First-principles data

CO/Mo(110) with 10.7 CO nm⁻² preadsorbed, in-plane cell area 1.12 nm²; rev-vdW-DF2; shortest C–Mo bond length between adsorbate and surface: 2.03 Å; internal C-O bond length of the adsorbate: 1.16 Å